First-principles data

Q: What does r²SCAN ΔSCF on r²SCAN+rVV10 geometries give for a C atom (bonded to 3 H and Al) of intact adsorbed AlMe on hydroxylated alpha-phase Al2O3 (0001) with 15.3 × 10¹⁴ bridging OH groups per cm² (adsorbed at a surface density of 0.73 × 10¹⁴ per cm²) (remark: not checked against measurements; at best metastable, as a reacted form is lower; a bond of the surface opens)?
A: The core-level C 1s binding-energy shift (relative to C bonded to 3 H and Al in gaseous AlMe) is -2.68 eV, the initial-state part of the C 1s shift (relative to C bonded to 3 H and Al in gaseous AlMe) is -1.54 eV and the final-state (screening) part of the C 1s shift (relative to C bonded to 3 H and Al in gaseous AlMe) is -1.14 eV.

Q: What does PBEsol ΔSCF on r²SCAN+rVV10 geometries give for a Cl atom (bonded to Hf; accepting an H bond from O; one of 4 alike) of intact adsorbed HfCl4 on (111) surface of TiN with a full oxygen overlayer where the next nitrogen layer would lie and hydrogen on every third oxygen atom (adsorbed at a surface density of 1.08 × 10¹⁴ per cm²) (remark: not checked against measurements; an idealized termination)?
A: The core-level Cl 2p3/2 binding-energy shift (relative to Cl bonded to Hf in gaseous HfCl4, after adding the adsorbate-free surface's work function) is -3.89 eV.

Q: What does PBE0-D3(BJ)/SMD//B3LYP-D4 give for the aqueous cleavage of the Si-C bond of Si(CH2SiH3)F2-CH2SiH3 (a cluster model of SiC or SiCO) by OH⁻ (3 further explicit waters, etchant at 1 mol/L, associative path) (remark: this method missed its lab check; the change with temperature is unreliable)?
A: The log10 of the Eyring rate per bond in s⁻¹ (80 °C, 1 mol/L of etchant) is -4.0.

Q: What does r²SCAN+rVV10 give for Be,O-codoped wurtzite AlN with 8.33% of the cation sites occupied by Be and 8.33% of the anion sites by O (zero external stress, random alloy modelled by one Al44Be4N44O4 SQS, no domain walls)?
A: The clamped-ion piezoelectric constant e33 is -0.42 C/m², the internal-strain part of the piezoelectric constant e33 is 2.02 C/m² and the clamped-ion elastic constant C33 is 473 GPa.

Q: What does r²SCAN + SOC + Boltzmann transport with a constant mean free path give for CsCl-type MgAu (structure optimized with r2SCAN) (remark: the same calculation in r2SCAN missed its lab check)?
A: The ordinary weak-field Hall coefficient at 295 K (negative if electron-like) is -0.270 ×10⁻¹⁰ m³/C.

Task: estimate the rev-vdW-DF2//r²SCAN+rVV10 result for the reaction CF3C2H4SH → C3H4F3S* + H* (by S-H scission) on amorphous HfO2 film surface with an areal OH density of 6.7/nm² (simulation cell cross-section 1.19 nm²) (remark: not checked against measurements; one patch of a glass that a learned potential made; the product is barely a minimum).
Answer: reaction energy (from the separated reactants to the adsorbed products) -0.75 eV

Task: estimate the RPBE result for substitutional Co at the Ru site of the Σ5 (310)[001] symmetric tilt grain boundary in CsCl-type RuAl (solute concentration at the boundary of 1 atom/0.84 nm²) (remark: not checked against measurements; the host has moments that may be an artifact).
Answer: Rice-Wang change in the work of separation per solute atom (negative if embrittling) (solute at its most stable site on either fracture surface) -0.50 eV

Task: estimate the B2GP-PLYP-D3(BJ)//ωB97X-D3(BJ) result for the gas-phase dissociative ionization e⁻ + RhF2Cl → RhFCl + F⁺ + 2 e⁻ (remark: not checked against measurements).
Answer: thermochemical threshold energy at 0 K 20.25 eV